Calculated properties

Q: What does HSEsol give for Cd6Se2STe3 [P31m] (remark: doubtful: it includes the strain energy of another functional's geometry)?
A: The enthalpy of mixing ΔH_mix from the P3m1 end members Cd2STe and Cd2SeTe is -1.132 meV atom⁻¹.